Calculated properties

According to HSE, MnGaSi (space group I4/mmm) has a lowest optical phonon at the zone centre (negative if imaginary) of 90.24 cm⁻¹.

At the HSE level, AuCaMgSi2 (space group I-4m2, no. 119) shows a lowest optical phonon at the zone centre (negative if imaginary) of 98.46 cm⁻¹.

According to GGA-PBEsol, Mg2RaS2Se (space group Immm, no. 71) has a lowest optical phonon at the zone centre (negative if imaginary) of 54.79 cm⁻¹, a mean electronic relative permittivity of 5.474 and a long-wavelength refractive index (mean over directions) of 2.340.

According to MACE-MPA-0 (machine-learned potential), HfIr7 (space group Fm-3m) has a lowest optical phonon at the zone centre (negative if imaginary) of 73.11 cm⁻¹.

According to optPBE-vdW, CaMoN2 (space group P6_3/mmc, no. 194) has a lowest optical phonon at the zone centre (negative if imaginary) of 113.6 cm⁻¹.

At the rVV10 level, NiPtAl2 (space group P4/mmm) shows a lowest optical phonon at the zone centre (negative if imaginary) of 95.87 cm⁻¹.

At the CHGNet 0.3.0 (machine-learned potential) level, Heusler Co2FeGa shows a lowest optical phonon at the zone centre (negative if imaginary) of 142.6 cm⁻¹.

According to HSE, Cr3Si-type Mo3Sn (-0.8% biaxial strain in the (110) plane) has a lowest optical phonon at the zone centre (negative if imaginary) of 108.5 cm⁻¹.